{"formula": "Ba0.5Sr0.5HfO3/BaSn0.25Ti0.75O3 on Ba0.5Sr0.5HfO3(001)", "xc": "a dielectric-dependent hybrid + SOC", "valence band discontinuity ΔEv (positive if higher in Ba0.5Sr0.5HfO3) [eV]": -0.669, "theoretical band gap Eg of Ba0.5Sr0.5HfO3 [eV]": 6.000, "theoretical band gap Eg of BaSn0.25Ti0.75O3 [eV]": 3.324}
{"formula": "Cd0.9375Mg0.0625S/InAs0.1875P0.8125 on InP(110)", "xc": "HSE06 + SOC", "valence band discontinuity ΔEv (positive if higher in Cd0.9375Mg0.0625S) [eV]": -1.106, "theoretical band gap Eg of Cd0.9375Mg0.0625S [eV]": 2.189, "theoretical band gap Eg of InAs0.1875P0.8125 [eV]": 1.180}
{"formula": "interface of germanium with In0.5Ga0.5P, coherently strained to (110)-oriented Ge", "xc": "HSE06 + SOC", "valence band discontinuity ΔEv (positive if higher in Ge) [eV]": 1.000, "theoretical band gap Eg of Ge [eV]": 0.716, "theoretical band gap Eg of In0.5Ga0.5P [eV]": 1.944}
{"formula": "interface of strontium hafnate with potassium tantalate, coherently strained to (001)-oriented SrHfO3", "xc": "a dielectric-dependent hybrid + SOC", "valence band discontinuity ΔEv (positive if higher in SrHfO3) [eV]": -0.513, "theoretical band gap Eg of SrHfO3 [eV]": 6.437, "theoretical band gap Eg of KTaO3 [eV]": 3.568}
{"formula": "interface of Al0.0625Ga0.9375As0.1875P0.625Sb0.1875 with Ge0.875Sn0.125, coherently strained to (110)-oriented GaAs", "xc": "HSE06 + SOC", "valence band discontinuity ΔEv (positive if higher in Al0.0625Ga0.9375As0.1875P0.625Sb0.1875) [eV]": -0.862, "theoretical band gap Eg of Al0.0625Ga0.9375As0.1875P0.625Sb0.1875 [eV]": 1.589, "theoretical band gap Eg of Ge0.875Sn0.125 [eV]": 0.268}
{"formula": "β-Al1.25In0.5Ga0.25O3/β-Al0.75Ga1.25O3 on β-Ga2O3(−201)", "xc": "a dielectric-dependent hybrid + SOC", "remark": "this method failed a lab check: barrier for holes", "valence band discontinuity ΔEv (positive if higher in β-Al1.25In0.5Ga0.25O3) [eV]": 0.186}
{"formula": "interface of CaZr0.5Sn0.5O3 with K0.5Ag0.5Ta0.5Sb0.5O3, coherently strained to (001)-oriented K0.5Ag0.5Ta0.5Sb0.5O3", "xc": "a dielectric-dependent hybrid + SOC", "valence band discontinuity ΔEv (positive if higher in CaZr0.5Sn0.5O3) [eV]": -0.511, "theoretical band gap Eg of CaZr0.5Sn0.5O3 [eV]": 6.770, "theoretical band gap Eg of K0.5Ag0.5Ta0.5Sb0.5O3 [eV]": 4.777}
{"formula": "interface of KTa0.5Nb0.5O3 with potassium tantalate, coherently strained to (001)-oriented KTaO3", "xc": "a dielectric-dependent hybrid + SOC", "valence band discontinuity ΔEv (positive if higher in KTa0.5Nb0.5O3) [eV]": 0.106, "theoretical band gap Eg of KTa0.5Nb0.5O3 [eV]": 3.299, "theoretical band gap Eg of KTaO3 [eV]": 3.775}
{"formula": "interface of In0.1875Al0.75Ga0.0625N with In0.0625Al0.625Ga0.3125N, coherently strained to (0001)-oriented GaN", "xc": "HSE06 + SOC", "remark": "this method failed a lab check: barrier for holes", "valence band discontinuity ΔEv (positive if higher in In0.1875Al0.75Ga0.0625N) [eV]": 0.010}
{"formula": "interface of Cd0.125Mg0.875Se0.875Te0.125 with gallium antimonide, coherently strained to (110)-oriented GaSb", "xc": "HSE06 + SOC", "valence band discontinuity ΔEv (positive if higher in Cd0.125Mg0.875Se0.875Te0.125) [eV]": -2.041, "theoretical band gap Eg of Cd0.125Mg0.875Se0.875Te0.125 [eV]": 2.674, "theoretical band gap Eg of GaSb [eV]": 0.593}
{"formula": "interface of K0.5Na0.5TaO3 with lanthanum gallate, coherently strained to (001)-oriented K0.5Na0.5TaO3", "xc": "a dielectric-dependent hybrid + SOC", "valence band discontinuity ΔEv (positive if higher in K0.5Na0.5TaO3) [eV]": -0.127, "theoretical band gap Eg of K0.5Na0.5TaO3 [eV]": 3.946, "theoretical band gap Eg of LaGaO3 [eV]": 5.657}
{"formula": "interface of β-Al0.75In0.25GaO3 with β-Al1.25Ga0.75O3, coherently strained to (010)-oriented β-Al0.75In0.25GaO3", "xc": "a dielectric-dependent hybrid + SOC", "remark": "this method failed a lab check: barrier for holes", "valence band discontinuity ΔEv (positive if higher in β-Al0.75In0.25GaO3) [eV]": 0.099}
{"formula": "interface of bismuth indate with strontium hafnate, coherently strained to (001)-oriented BiInO3", "xc": "a dielectric-dependent hybrid + SOC", "valence band discontinuity ΔEv (positive if higher in BiInO3) [eV]": 1.126, "theoretical band gap Eg of BiInO3 [eV]": 3.432, "theoretical band gap Eg of SrHfO3 [eV]": 6.436}
{"formula": "interface of lead metastannate with potassium niobate, coherently strained to (001)-oriented KNbO3", "xc": "a dielectric-dependent hybrid + SOC", "valence band discontinuity ΔEv (positive if higher in PbSnO3) [eV]": 0.380, "theoretical band gap Eg of PbSnO3 [eV]": 3.180, "theoretical band gap Eg of KNbO3 [eV]": 2.889}
{"formula": "interface of lead zirconate with Ba0.5Pb0.5Zr0.5Hf0.5O3, coherently strained to (001)-oriented PbZrO3", "xc": "a dielectric-dependent hybrid + SOC", "valence band discontinuity ΔEv (positive if higher in PbZrO3) [eV]": 0.342, "theoretical band gap Eg of PbZrO3 [eV]": 3.495, "theoretical band gap Eg of Ba0.5Pb0.5Zr0.5Hf0.5O3 [eV]": 4.385}
{"formula": "interface of K0.5Na0.5TaO3 with silver tantalate, coherently strained to (001)-oriented K0.5Na0.5TaO3", "xc": "a dielectric-dependent hybrid + SOC", "valence band discontinuity ΔEv (positive if higher in K0.5Na0.5TaO3) [eV]": -0.729, "theoretical band gap Eg of K0.5Na0.5TaO3 [eV]": 3.946, "theoretical band gap Eg of AgTaO3 [eV]": 3.321}